First-principles data

| compound | space group | theory | result |
|---|---|---|---|
| TaPd2Se3 | P21/m | hybrid DFT (HSE06) | calculated E$_{gap}$ 0.0 eV |
| Ti$_{4}$Mn$_{3}$Ir | #47 | DFT (r2SCAN) | small-sphere absorption in water over the 400–700 nm range 9.7 μm²/μm³; small-sphere absorption in water over the 700–1350 nm range 4.3 μm²/μm³ |
| KBa$_{2}$Cr$_{2}$F$_{11}$ | #139 | r2SCAN+U | E$_{hull}$ 27 meV per atom; density ρ 3.94 g/cm^3 |
| Sc2Rh3Pt3 | Pmmm | DFT (r2SCAN) | scandium electric field gradient (V$_{zz}$) 0.22 ×10²¹ V/m²; η of the EFG at Sc 0.60; Sc quadrupolar coupling constant C$_{Q}$ (absolute value) 1.17 MHz; highest zero-field quadrupole resonance frequency of the Sc nuclei 0.241 MHz |
| Fe$_{7}$O$_{4}$(PO$_{4}$)$_{4}$ | #2 | r2SCAN+U | V/N 11 Å³ per atom |
| Mg$_{2}$PdO$_{4}$ | #65 | GW (G₀W₀@r2SCAN) | calculated smallest valence-to-conduction band separation at the same k-point 3.80 eV; QP renormalization factor Z$_{VBM}$ 0.74; Z(CBM) 0.77; calculated E$_{g}$ (with SOC) 3.79 eV; calculated lowest direct energy gap with spin–orbit effects 3.79 eV |
| HfCuGa$_{2}$ | #63 | DFT (r2SCAN) | interband contribution to ε$_{2}$ at 0.5 eV 50; interband contribution to ε$_{2}$ at 0.75 eV 40; interband contribution to ε$_{2}$ at 1 eV 31; interband contribution to ε$_{2}$ at 1.25 eV 23; interband contribution to ε$_{2}$ at 1.5 eV 22; interband contribution to ε$_{2}$ at 2 eV 21 |
| Ca8Ag2In | Cm | DFT (r2SCAN) | bulk elastic modulus 26 GPa |